First-principles data

We ran DFT (r2SCAN) on a 1:2 ordered perovskite Ta₂MgBa₃O₉(0001) slab (half a layer of Mg termination above Ba, from the bulk band edges) and found that its valence band maximum below the vacuum level is 4.09 eV.
When F on O's site next to La on Hf's site in HfZrO4 (Pc) (an ordered alloy) is calculated with hybrid DFT (HSE06) (remark: the host may rearrange around F_O–La_Hf(+2)), the M_tot (q = +2) is 2 μB.
When a neutral Bi vacancy in Bi₂Ca₂O₇ (Imma) (4d position, fractional coordinates 0.25, 0.25, 0.75, Bi-rich chemical potential) is calculated with DFT (r2SCAN) (remark: Another defect let the crystal relax to a form that is 4 meV per atom lower, so the crystal is unstable at 0 K), the E_form is 7.75 eV.
We ran r2SCAN+rVV10 on SnGaICl₄ (C2/m) and found that its average volume per atom is 33.9 Å^3/atom.
We ran hybrid DFT (HSE06) on a Ba₃AsN(100) slab (C2/m) (BaAs termination above 2 Ba, from the bulk band edges) and found that its valence band maximum below the vacuum level is 3.05 eV.
When Ge on P's site in arsenopyrite-type RhP2 (P21/c) (site 4e at 0.34 0.62 0.13) is calculated with hybrid DFT (HSE06), the transition level ε(0/-1) measured from the VBM is 0.00 eV and the transition level ε(0/-1) measured down from the CBM is 0.82 eV.
When a Cu₂Pt₃Pd(101̄0) slab (P3̄m1) (PtCu termination above PdPt) is calculated with DFT (r2SCAN), the electron work function is 5.17 eV.
When S on Al's site in Mg2Al2S5 (P-3m1) is calculated with r2SCAN+rVV10 with HSE06 band edges, the PL FWHM (300 K, electron capture, initial charge 0) is 0.51 eV.
When an Y₄Ba₃O₉(101̄1) slab (R32) (O termination above O and Ba, from the bulk band edges) is calculated with hybrid DFT (HSE06), the electron affinity (EA) is 0.64 eV.
When the (0001) surface of IrF3 (R-3c) (ending in half a plane of Ir over 3 F, from the bulk band edges) is calculated with hybrid DFT (HSE06), the valence band maximum below the vacuum level is 7.99 eV.
We ran DFT (r2SCAN) on the (201) surface of Sc4Se3S (Cmmm) (ending in Sc over Sc2Se3S) and found that its electron work function is 2.88 eV.
When a self-trapped electron polaron in Sr₂PO₃N (Pnma) is calculated with DFT (r2SCAN) (remark: no self-trapped carrier was found), the self-trapping energy is 0.00 eV.
When the random-alloy phase of CdSnₓSi₁₋ₓP₂ (x = 0.5) (I4̄2d) is calculated with hybrid DFT (HSE06), the computed band-gap energy is 1.89 eV.
When the (110) surface of Na2ZnB6O11 (C2/c) (ending in O over Na, O, B, BO and NaBO2, from the bulk band edges) is calculated with hybrid DFT (HSE06), the valence band maximum below the vacuum level is 7.26 eV.
We ran r2SCAN with HSE06 band edges on N at the Se position in AlZn₂AgSe₄ (I4̄2m) (remark: further charges may be stable) and found that its transition level ε(0/-1) measured from the VBM is 0.37 eV and its transition level ε(0/-1) measured down from the CBM is 1.84 eV.
When the C-C pair (C_S–C_S) in 2H-WS₂ is calculated with DFT (r2SCAN), the pairing energy for C_S× + C_S× → (C_S-C_S)× (positive = bound) is 0.64 eV, the pairing energy for C_S′ + C_S× → (C_S-C_S)′ (positive = bound) is 0.73 eV and the pairing energy for C_S′ + C_S′ → (C_S-C_S)′′ (positive = bound) is 0.34 eV.